DFT results

Within DD-PBE0 on HSE06 geometries, As on Ge's site next to F on O's site in rutile GeO2 (P42/mnm) (charge +1, spin 1/2, about Cs symmetry, nucleus: Ge with 6 O at 1.84 to 1.93 Å, 2.84 Å from the atom with the most spin) (remark: this charge is never the stable one; the isotropic part lacks core polarization) is found to have a ⁷³Ge Fermi contact hyperfine interaction of -14.6 MHz and an anisotropic ⁷³Ge hyperfine coupling constant b (A∥ = a + 2b) of -0.14 MHz.

The P–vacancy pair (P_Ge–V_Ge) in diamond-cubic germanium (at the measured lattice, charge -2, spin 1/2, about Cs symmetry, nucleus: Ge with 4 Ge at 2.46 to 2.51 Å, 4.43 Å from the atom with the most spin, mean of 2 alike) was studied in r²SCAN on HSE06 geometries (remark: probably depends on the cell's size; sensitive to the k-mesh; the isotropic part lacks core polarization), where its ⁷³Ge Fermi contact hyperfine interaction equals -8.34 MHz and its anisotropic ⁷³Ge hyperfine coupling constant b (A∥ = a + 2b) equals -0.93 MHz.